First-principles data

Compound	Case	Theory	Remark	Result
unsupported (100) thin film of fluorite-structured CeO<sub>2</sub> (Fm-3m) with 6 cation layers	with 1 HF taken up on each face per 29 Å² cell	r2SCAN+rVV10	not checked against measurements	mean bond length in cation layer 1 (counted from the surface, mean of both faces) 2.289 Å; mean bond length in cation layer 2 (counted from the surface, mean of both faces) 2.345 Å; mean bond length in cation layer 3 (counted from the surface, mean of both faces) 2.349 Å
a-Ga-Zn-O (cation ratio Ga:Zn = 2:1)	O atom (neighbours Ga at 1.87 Å (which has 3 O), Zn at 1.87 Å (4 O), Zn at 1.96 Å (4 O); 3.17 Å from the defect) at an O vacancy holding one H (charge 0; as H on metal; the missing O was bonded to 3 Ga; nearest metals Ga at 1.7 Å, Ga at 2.0 Å, Ga at 2.0 Å, Zn at 3.5 Å and Ga at 3.5 Å)	r2SCAN	a learned potential made the glass; this form is never the stable one in HSE06	net s spin on the atom (in its PAW sphere) 0.008 electrons; net p spin on the atom (in its PAW sphere) 0.068 electrons
isolated slab with 3 metal-atom layers built from bulk P42/nmc Hf<sub>0.5</sub>Zr<sub>0.5</sub>O<sub>2</sub> in the (101) orientation	indexed on a 3.6 × 3.6 × 5.2 Å cell, Hf and Zr in alternate planes, in-plane lattice relaxed, with areas as cut, bare	r2SCAN+rVV10	not checked against measurements	effective coordination number in cation layer 1 (counted from the face with the higher vacuum level) 6.6; effective coordination number in cation layer 2 (counted from the face with the higher vacuum level) 7.0; effective coordination number in cation layer 3 (counted from the face with the higher vacuum level) 6.6
SiH3Cl adsorbed on Si-terminated CoSi2(111) precovered with 6.3 CH2CHCH2 per nm²	1.12 nm² cell	rev-vdW-DF2	the surface itself rearranges; the search may have missed a lower arrangement of the layer	net Bader charge on the adsorbate 0.00 e; work function change on adsorption -0.14 eV; highest harmonic wavenumber of the adsorbate 2206 cm-1
hydroxylated monoclinic HfO2(-111), with 2.3 terminal OH and 2.3 bridging OH per nm²	band of the antisymmetric deformation of CH3 bonded to C (4 modes per cell) at the reacting site after the step O-H* + GaEt3 → O-GaEt2* + C2H6, 1.3 nm² cell	rev-vdW-DF2	such values missed their lab check in r2SCAN+rVV10; the product may have lower forms	harmonic wavenumber (intensity-weighted mean) 1438 cm-1
a-In-Ga-O (cation ratio In:Ga = 1:5)	O atom (bonded to 3 Ga; 2.77 Å from the defect) (the higher in coupling of 2 such) at an O vacancy with one H 2.9 Å away (charge -1; as H on metal; the missing O was bonded to 4 Ga; the metals nearest to the vacant site are Ga at 1.4 Å, Ga at 1.5 Å, Ga at 2.4 Å, Ga at 3.5 Å and Ga at 3.8 Å)	LAK on r2SCAN geometries	such values missed their lab check; a learned potential made the glass; metals trap two of the electrons, and in HSE06 such forms are almost never as stable as charge +1	quadrupole coupling C_Q of ¹⁷O 6.23 MHz
alpha-quartz GeO<sub>2</sub>	interstitial hydrogen neighboring a germanium vacancy (H<sub>i</sub>–V<sub>Ge</sub>), charge 0, spin 1/2, about C1 symmetry, nucleus: O with 1 Ge at 1.78 Å, with the most spin	r2SCAN on HSE06 geometries	-	quadrupole coupling eQVzz/h of ¹⁷O -14.5 MHz; net spin on the atom (in its Voronoi cell) 0.940 electrons
Ge	substitutional nitrogen dopant neighboring a substitutional indium dopant (NGe–InGe), at the measured lattice, charge 0, C3v symmetry, local vibrational mode: the 2nd highest of 2	r2SCAN	-	isotope shift of the harmonic wavenumber (¹⁵N in place of ¹⁴N at the defect's N) -12.7 cm-1